First-principles data

When monoclinic Sr2Ta2O7 (space group C2/m) is calculated with r2SCAN meta-GGA, the single-crystal elastic constant C11 is 154 GPa, the single-crystal elastic constant C12 is 70.6 GPa, the single-crystal elastic constant C13 is 78.1 GPa, the single-crystal elastic constant C22 is 106 GPa, the single-crystal elastic constant C23 is 73.9 GPa and the single-crystal elastic constant C33 is 107 GPa.

We ran r2SCAN+rVV10 on C11H10N2O2S2 (space group P-1) and found that its single-crystal elastic constant C44 is 6.7 GPa, its single-crystal elastic constant C55 is 9.0 GPa, its single-crystal elastic constant C66 is 6.1 GPa, its single-crystal elastic constant C14 is -2.6 GPa, its single-crystal elastic constant C15 is -1.4 GPa and its single-crystal elastic constant C16 is -0.1 GPa.